Simulation summary

[DFT-r2SCAN] Ca2MnZn3Ge4 (P-4m2, no. 115): mean Bader atomic volume of calcium = 14.4 Å3, mean Bader atomic volume of manganese = 15.2 Å3, mean Bader atomic volume of zinc = 16.6 Å3, mean Bader atomic volume of germanium = 24.4 Å3